Computed values

According to r²SCAN+U+rVV10, HgMnTc2O8 in P-3m1 has a nearest neighbours (Tc–O) of 1.69 Å, a nearest neighbours (Mn–O) of 2.11 Å and a nearest neighbours (Hg–O) of 3.06 Å.
According to DFT (r2SCAN), Ta2Ti3B6 in Cmmm, #65 has a nearest neighbours (B–B) of 1.75 Å, a nearest neighbours (Ti–B) of 2.36 Å and a nearest neighbours (Ta–B) of 2.37 Å.